{"compound": "tetragonal Al2 Fe1 Pd1", "space_group": "P4/mmm", "system": "Zn_Al center, substitution level 1/16", "method": "DFT (PBEsol)", "substitution energy E_sub [eV]": 1.0}
{"compound": "Sc4Pt2Zn", "space_group": "R-3m", "system": "Mg substituting for Sc (11-fold site), 1 in 16", "method": "r2SCAN meta-GGA", "substitution energy E_sub [eV]": 0.2}